* P63mc ZnO(11-20) on Pbcn CaNb2O6(100): r2SCAN+rVV10 ideal work of separation 1.38 J/m², shortest interatomic distance across the interface 2.02 Å, interface dipole barrier 3.69 eV
* Mg2Zn2InNS4 in P3m1: r2SCAN theoretical density 4.04 g/cm3, formation energy ΔE_cp relative to the most competing phases 39 meV/atom, cohesive energy E_c 3.58 eV per atom, Fermi-level density of states 0.03 per eV per atom
* Rh(001) on ZrSiO4(101) (zircon structure): r2SCAN+rVV10 with HSE06 band edges Schottky barrier height for electrons 3.18 eV
* Pnma NdGaO3(110) on C2/c Nb2O5(100): r2SCAN+rVV10 with HSE06 band edges (remark: 4f levels left out) valence band offset E_v(film) − E_v(substrate) -0.352 eV, conduction band offset E_c(film) − E_c(substrate) 1.22 eV
* Fm-3m LiF(100) grown on P6_3/mmc WSe2(0001): r2SCAN+rVV10 with HSE06 band edges valence band offset E_v(film) − E_v(substrate) -4.30 eV, conduction band offset E_c(film) − E_c(substrate) 6.14 eV
* I4/mcm Nb5Si3(100)/Fm-3m NaF(100) interface: r2SCAN+rVV10 (remark: this method failed a lab check: work of separation) ideal work of separation 0.719 J/m²
* monolayer MoS2 on Ta2Se: r2SCAN+rVV10 with HSE06 band edges (remark: this method failed a lab check: a barrier's change between two contacts, against spectra) Schottky barrier height for electrons 0.167 eV, Schottky barrier height for holes 1.91 eV
* P-6m2 ZrTe(11-20)/P6_3/mmc CuS(0001) interface: r2SCAN+rVV10 ideal work of separation 2.49 J/m², shortest interatomic distance across the interface 2.52 Å, junction contact potential -0.0725 eV
* P-3m1 TiSe2(0001)/P6_3mc AlN(0001)A interface: r2SCAN+rVV10 shortest interatomic distance across the interface 1.87 Å, interface dipole barrier 1.58 eV
* F-43m BeS(110) grown on Fm-3m LiCl(100): r2SCAN+rVV10 with HSE06 band edges valence band offset E_v(film) − E_v(substrate) 1.34 eV, conduction band offset E_c(film) − E_c(substrate) -2.47 eV
* Fm-3m SrO(100) on Fm-3m BaO(100): r2SCAN+rVV10 with HSE06 band edges valence band offset E_v(film) − E_v(substrate) -0.162 eV, conduction band offset E_c(film) − E_c(substrate) 1.39 eV
* CdTe/Cd0.9375Mg0.0625Te on Cd0.6875Mg0.3125Te(001): HSE06+SOC conduction band offset E_c(second layer) − E_c(first layer) 0.0561 eV, valence band offset E_v(first layer) − E_v(second layer) 0.0399 eV, calculated bandgap of the first layer 1.26 eV, calculated bandgap of the second layer 1.36 eV